Computed values

HSE06+D3 run on Ga3(BN4O12)(NO2)4(NO3)12 [I-4] finished: calculated band gap with spin-orbit coupling = 3.85 eV, density = 2.22 g/cm³, energy above competing phases = 0 meV/atom
r2SCAN+rVV10 run on CsPb2I5 [I4/mcm] finished: bulk modulus = 16 GPa